Computed values

Compound	Case	Theory	Remark	Energy of the solute at its most stable segregation site minus that on a substitutional site in bulk TiSi2 [eV]
Cl substituting for Ti at the (113) twin boundary in C54 TiSi2	one solute atom per 0.72 nm², with a the shortest axis and c the longest	r²SCAN	not checked against measurements; the solute relaxes over 1 Å off that site	-3.09